First-principles data

According to r²SCAN, a (010) slab of Ti5C4O (No. 71) (8.5-Å-thick slab) has a γ_surf of 1.61 J/m^2.